Simulation summary

crystal  system  functional  remark  result
amorphous-phase Y2Si2O7  reaction Y-O + NH3 → Y-NH2 + H-O of one molecule with one Y-O bond, at one 2.37 Å bond picked as typical, with the attacked Y bonded to 7 O, and the leaving O to 1 Si and 2 Y at angles of 87° and 129° to the bond, before the molecule comes  r2SCAN+rVV10  a learned potential made the glass  Bader atomic charge Q of the attacked yttrium centre 2.28 e; Bader effective charge of the departing O atom -1.56 e
hydroxylated m-HfO2(001) slab with 7.6 bridge-bonded OH per nm² of surface  surface O atom (bonded to 2 Hf, and to Ta of the adsorbate; 0.6 Å below the adsorbate-free surface's top heavy atom; one of 2 alike) beside the adsorbed product of the step O-H* + Ta(NtBu)(NEt2)3 → O-Ta(NtBu)(NEt2)2* + HNEt2, coverage 0.95 × 10¹⁴ cm⁻²  PBEsol ΔSCF on r2SCAN+rVV10 geometries  its lab check passed, but had no case like this; the product may have lower forms  O 1s binding energy (referenced to the vacuum level of the adsorbate-free surface, calibrated to one measured line) 534.98 eV; O 1s chemical shift referenced to the substrate's own O 1s line -0.43 eV